Computed values

an K atom inserted into amorphous Ta₂N (seeded in the largest open-volume sites and relaxed, site-averaged) was studied in r²SCAN (remark: a learned potential made the glass), where its net Bader charge on K at the saddle point of the lowest-barrier jump equals 0.51 e, its Bader volume of K at the transition state of the easiest hop equals 13.9 Å3, its magnetic moment on K at the transition state for the lowest-energy-barrier hop equals 0.0 μB and its nearest-neighbor distance of K at the saddle point of the lowest-barrier hop equals 2.40 Å.